{"formula": "tetragonal Pt2RhMo3", "sg": "P4/mmm, No. 123", "xc": "DFT (r2SCAN)", "energy of formation [eV/atom]": -0.26}
{"formula": "RbBrF2", "sg": "P63/mmc", "case": "+0.75% shear strain between [0001] and [1-100]", "xc": "vdW-DF3-opt2", "calculated smallest direct gap [eV]": 2.624}
{"formula": "HfPd2Cu", "sg": "P4/mmm", "xc": "PET-OMAD-S (machine-learned potential)", "shear modulus (Hill average) [GPa]": 51.98, "Young's modulus (Hill average) [GPa]": 140.8, "elastic constant C11 [GPa]": 215.8, "elastic constant C12 [GPa]": 129.7, "elastic constant C13 [GPa]": 132.4, "elastic constant C33 [GPa]": 227.4}
{"formula": "monoclinic Rh3K3TeSe5", "sg": "Cm, No. 8", "xc": "DFT (PBEsol)", "remark": "doubtful", "static permittivity": 15.5}
{"formula": "monoclinic C3BrN", "sg": "P21/m, No. 11", "case": "pressurized to 3 GPa", "xc": "HSE06+D3", "lowest optical phonon at the zone centre (negative if imaginary) [cm⁻¹]": 63.32}
{"formula": "orthorhombic Ca2GeSi", "sg": "Amm2, No. 38", "xc": "DFT (r2SCAN)", "density of states within about 0.2 eV of the Fermi level [states/eV per atom]": 0.376, "mean Fermi velocity [10⁵ m/s]": 3.712, "Drude plasma energy (mean over directions) [eV]": 2.760, "resistivity times mean free path, ρλ (mean over directions) [10⁻¹⁶ Ω m²]": 31.72}
{"formula": "monoclinic RuSc5", "sg": "C2/m, No. 12", "xc": "DFT (PBEsol)", "bulk modulus [GPa]": 68}
{"formula": "tetragonal GaAl2Zr", "sg": "I4/mmm, No. 139", "xc": "DFT (PBEsol)", "calculated band gap [eV]": 0.00}
{"formula": "chalcopyrite ZnSiAs2", "case": "pressurized to 2 GPa", "xc": "hybrid DFT (HSE06)", "calculated smallest direct gap [eV]": 1.736, "lab value": "ZnSiAs2 (chalcopyrite, I-42d) at ambient pressure: smallest direct gap 2.13 eV (298 K)"}
{"formula": "cubic Cu4ZnNb", "sg": "F-43m, No. 216", "xc": "PET-OMat-S (machine-learned potential)", "remark": "without LO-TO splitting", "top optical phonon [cm-1]": 359}
{"formula": "tetragonal GaZn2Sc", "sg": "P4/mmm, No. 123", "xc": "DFT (PBEsol)", "resistivity times mean free path, ρλ (mean over directions) [10⁻¹⁶ Ω m²]": 8.901, "resistivity times mean free path, ρλ (in the basal plane) [10⁻¹⁶ Ω m²]": 9.181, "resistivity times mean free path, ρλ (along c) [10⁻¹⁶ Ω m²]": 8.390, "Poisson's ratio (Hill average)": 0.261, "longitudinal speed of sound in a polycrystal [km/s]": 4.968, "transverse speed of sound in a polycrystal [km/s]": 2.828}
{"formula": "Na3TeO3F3", "sg": "R3", "case": "at 6 GPa", "xc": "RS-DDH", "calculated smallest direct gap [eV]": 7.184}
{"formula": "monoclinic In3TlK2Br6", "sg": "C2, No. 5", "xc": "rev-vdW-DF2", "remark": "doubtful: it includes the strain energy of another functional's geometry", "energy of formation [eV/atom]": -1.25}
{"formula": "TiFeCoGa", "sg": "F-43m", "case": "on the lattice of TiFeCoAl", "xc": "WC", "density of states within about 0.2 eV of the Fermi level [states/eV per atom]": 0.199, "mean Fermi velocity [10⁵ m/s]": 2.261, "largest spin moment on one atom [μB]": 0.000}
{"formula": "trigonal Zn2SSe", "sg": "P3m1, No. 156", "xc": "DFT (LDA)", "calculated smallest direct gap [eV]": 1.562}
{"formula": "orthorhombic Sn2AlGaNi4", "sg": "Pmmm, No. 47", "xc": "hybrid DFT (HSE06)", "volume [Å³/atom]": 13.6}